Computed values

The (100) surface of Cs2IrClBr5 (I4mm) (14.7 Å film) was studied in r²SCAN+D3(BJ)-ATM, where its total magnetic moment per atom equals 0.11 Bohr magnetons per atom.

tetragonal Au4Sc (I4/m) was studied in HSE06, where its calculated bandgap energy equals 0.00 eV.

Within SevenNet-l3i5 (machine-learned potential), the As_Ge defect (4-fold site) in tetragonal CuZrGe2 (P4/nmm) (1 in 16) is found to have a substitution energy E_sub of -0.44 eV.

A neutral Nb-on-Ru antisite (next to 8 Nb and 6 Ru) in Nb4Ru5Zn (P4/mmm) (40-atom cell) was studied in PBEsol (remark: doubtful: the cell isn't fully relaxed), where its average DOS within approximately ±0.4 eV of the Fermi level equals 0.826 states/eV per atom.

Within PBEsol, a (100)-oriented tetragonal CuAgMg4 surface (I422) (9.7 Å film) (remark: doubtful) is found to have an average DOS within approximately ±0.2 eV of the Fermi level of 0.405 states/eV per atom.

Within vdW-DF3-opt2, a (100)-oriented tetragonal SnGaAg2Ba surface (P4/nmm) (11.8 Å film) is found to have an average DOS within approximately ±0.2 eV of the Fermi level of 0.600 states/eV per atom.

hexagonal Zr4GeC2S (P-6m2) was studied in r²SCAN+D3(BJ) (remark: doubtful: it includes the strain energy of another functional's geometry), where its formation enthalpy equals -1.30 eV/atom.

The Nb_Zr defect in tetragonal Ir5ZrP (P4/mmm) (1 in 4) was studied in SG4 (remark: doubtful: it includes the strain energy of another functional's geometry), where its substitution energy E_sub equals 0.21 eV.